First-principles data

| formula | space group | system | theory | remark | result | measured |
|---|---|---|---|---|---|---|
| AlB3N3As | Imm2 | - | LDA | - | average electron effective mass 0.57 m_e | - |
| nickel (Ni) | - | - | SCAN | - | net spin moment 0.75 μB per atom | saturation moment per atom 0.606 μB (extrapolated to 0 K) |
| carbon (C) | No. 166 | +1% uniaxial strain along [1-100], other dimensions held | GFN1-xTB (tight binding) | - | calculated E_gap 0.00 eV | unstrained C (phase not stated): band gap 5.5 eV (293 K, insulating carbon) |
| AgCuIn4 | No. 97 | +2% uniaxial strain along [001] | r2SCAN+D3(BJ) | doubtful | strain-induced change in total energy 1.255 meV per atom | - |
| NbSSe | No. 160 | +1.6% biaxial strain in the (0001) plane | PBE+D3(BJ) | - | average volume per atom 20.2 A^3/atom | - |
| Co3Ir | No. 25 | +3% biaxial strain in the (001) plane | r2SCAN | - | electronic density of states near the Fermi level (within about 0.2 eV) 0.867 states/eV per atom; spin polarization near the Fermi level -57.81 %; highest spin magnetic moment among all atomic sites 2.113 μ_B | - |
| TlGaTe2 | - | sheet | HSE06@PBE | doubtful | E_vac − E_CBM 3.77 eV | - |
| MnFe2Ni | P4/mmm | -2% uniaxial strain along [001] | CHGNet 0.3.0 (machine-learned potential) | - | strain-induced change in total energy 0.708 meV per atom; uniaxial stress (tension positive) -1.083 GPa | - |
| ordered Zr0.75Ti0.25Se2 | No. 121 | - | PBE | doubtful: the gap is so narrow that the bands may be inverted | hole eff. mass (directional harmonic avg.) 0.309 m_e | - |
| HfSi7C8 | No. 156 | - | HSE06@PBE | - | calculated lowest direct band-gap energy E_dir 2.223 eV | - |
| MnFe4 | No. 139 | -2% biaxial strain in the (001) plane | CHGNet 0.3.0 (machine-learned potential) | - | average volume per atom 10.4 A^3/atom | - |
| BaAl2HfO6 | No. 123 | - | r2SCAN | doubtful: it includes the strain energy of another functional's geometry | ΔHf -3.17 eV per atom | - |